| Crystal | Symmetry | Case | Functional | Remark | Result |
|---|---|---|---|---|---|
| S adsorbed on Al/Rh-terminated RhAl(110) | - | 1.3 × 10¹⁴ S atoms/cm², lowest-energy position | rev-vdW-DF2 | - | z(S) − z(top atoms of clean surface) 1.65 Å; d_min(S–Al) 2.25 Å; d_min(S–Rh) 2.42 Å; atoms-in-molecules (AIM) charge of sulfur -0.83 e |
| zinc-blende GaP | F-43m | Mg on Ga's site next to a vacancy of P, charge +1, spin 1/2, about C3v symmetry, nucleus: Ga with 3 P at 2.32 Å, with the most spin, mean of 3 alike | PBEsol on HSE06 geometries | this charge is never the stable one | Voronoi atomic spin population ρ 0.167 electrons |
| Ga-Zn-O in the amorphous phase (Ga:Zn at. ratio 1:5) | - | H atom (neighbours Zn at 1.78 Å (which has 3 O), Zn at 1.79 Å (3 O), Zn at 1.92 Å (3 O); nearest O at 2.92 and 2.93 Å) at an O vacancy holding two H (charge 0; as two H on metals; the missing O was bonded to 4 Zn; nearest metals Zn at 1.6 Å, Zn at 2.1 Å, Zn at 2.1 Å, Zn at 2.7 Å and Zn at 3.5 Å) | r²SCAN | such values missed their lab check, which had only other elements; a learned potential made the glass; includes a lasting rearrangement of the glass | ²H C_Q -0.039 MHz; EFG tensor asymmetry 0.70 |
| dangling bond of Ge3≡Ge• type near the Ge(001)/GeO2 interface | - | 0.9 Å into the Ge from interface 1, total charge 0, reaction: Ge-F + H2O → Ge-OH + HF | RPBE | one path at one site in one model; HSE06 and r2SCAN have different tops; not checked against measurements | transition-state energy relative to the isolated neutral passivated site and gas-phase H2O 1.28 eV |
| TiN(100) clean surface | - | reaction SiMe3(NHSiMe3) → SiMe3* + NHSiMe3* (dissociative adsorption), 1.16 nm² surface cell | rev-vdW-DF2//r2SCAN+rVV10 | r2SCAN+rVV10 missed its lab check on barriers; crowded by its periodic images; its electronic state is in doubt | activation energy from the adsorbed state 0.49 eV; relative energy of the transition state (zero = separated reactants) -0.28 eV; barrier for the reverse reaction 0.00 eV; overall kinetic barrier (largest cumulative energy climb between any state and a later one) 0.49 eV |
| glassy La2Si2O7 | - | reaction La-O + CH3OH → La-OCH3 + H-O of one molecule with one La-O bond, for cleavage of one typical La–O bond of length 2.64 Å, La center bound to 8 O, departing O bound to 1 Si and 3 La, angles at O of 94°, 98° and 113° to the bond | transition-state theory on r2SCAN+rVV10 | not checked against measurements; a learned potential made the glass; other bonds change too; no tunnelling or back reaction | log10 of the attempt frequency in s⁻¹ at 25 °C, including the zero-point energy factor 13.4; log10 of the attempt frequency in s⁻¹ at 400 °C, including the zero-point energy factor 13.4; log10 of the attempt frequency in s⁻¹ at 900 °C, including the zero-point energy factor 13.5 |
| α-cristobalite SiO2(101) at a hydroxyl coverage of 4.9 nm⁻² (one OH per silanol Si) | - | reaction La-O-H* + AlMe3 → La-O-AlMe2* + CH4 (next cycle's ligand exchange; following O-H* + LaCp3 → O-La(C5H5)2* + CpH and then O-La(C5H5)2* + H2O → O-La(C5H5)(OH)* + CpH and then O-La(C5H5)(OH)* + H2O → O-La(OH)2* + CpH; the grafted La is bonded to two O and two OH of the surface), 1.63 nm² supercell | r2SCAN+rVV10 | not checked against measurements; the starting surface has a lower form | reactant E_ad (negative for exothermic adsorption) -2.09 eV; energy of the separated products relative to the separated reactants -1.93 eV; net energy change from isolated reactants to isolated products at the most favorable site examined -2.17 eV; reaction energy ΔE_r before product desorption, referenced to the separated reactants -2.06 eV; ΔE_des (gaseous product) 0.12 eV |
| AlP (space group F-43m) doped with 7.6×10²⁰ cm⁻³ S occupying 3.12% of the P sublattice | - | periodic dopants in the neutral charge state, lattice vectors of the r2SCAN-relaxed undoped host, spin-orbit effects omitted | r²SCAN | the same calculation in HSE06 missed its lab check | E_F − E_VBM 2.289 eV; optical effective mass of the conduction electrons 0.424 m₀; unscreened plasma energy ħω_p 1.57 eV |